Simulation summary

[optB88-vdW//rev-vdW-DF2] reaction Ir(EtCp)(CO)2* → Ir(CO)2* + (EtCp)* on Ir(111) precovered with 5.6 NH per nm², 1.61 nm² cell (remark: the same calculation in rev-vdW-DF2 missed its lab check on clean surfaces' barriers; the layer rearranges into a higher form than its reference, and a lower one may exist; an adsorbate's ring lies on the surface, and has nearly left its metal; the layer has a lower arrangement that the search missed; the barrier may be too high, as the path starts above the reactants' lowest state; the search may have missed a lower arrangement of the layer; no saddle, and the path may rise further): energy of the highest point on the proposed path relative to the adsorbed reactant = 0.72 eV
[DFT-HSE06] monoclinic ZrO2, Ti–F complex (Ti_Zr–F_O), charge 0, spin 1/2, on the O site with 3 Zr at a mean 2.09 Å, about C1 symmetry, nucleus: Ti with 6 O at 2.03 to 2.27 Å and 1 F at 2.14 Å, part of the defect and with the most spin: integrated spin magnetization in the atom's Voronoi volume = 0.903 electrons, s contribution to the site's PAW-sphere spin magnetisation = 0.005 electrons, p contribution to the site's PAW-sphere spin magnetisation = 0.006 electrons, d-projected spin magnetization within the atom's PAW sphere = 0.872 electrons
[binary-encounter-Bethe (BEB) theory on G0W0 levels//ωB97X-D3(BJ)] gaseous AsCl2(OtBu), name: (tert-butoxy)dichloroarsine (remark: not checked against measurements): electron energy at which the ionization cross section peaks = 72 eV
[DFT-r2SCAN] amorphous Ga-Zn-O with Ga:Zn = 1:1, Zn atom (bonded to 4 O; 3.45 Å from the defect) at an O vacancy (charge +2; the missing O was bonded to 2 Ga and 1 Zn; nearest metals Ga at 2.7 Å, Ga at 3.2 Å, Ga at 3.3 Å, Zn at 3.4 Å and Ga at 3.5 Å) (remark: not checked against measurements; a learned potential made the glass; includes a lasting rearrangement of the glass; without the cell's charged background, about 0.2 eV higher per unit of positive charge; with the core hole its sign may differ): initial-state Zn 1s core-level binding energy shift relative to the Zn average in the defect-free film = -0.24 eV, ΔEB(Zn 1s, initial state) with respect to the same site in the defect-free cell = -0.09 eV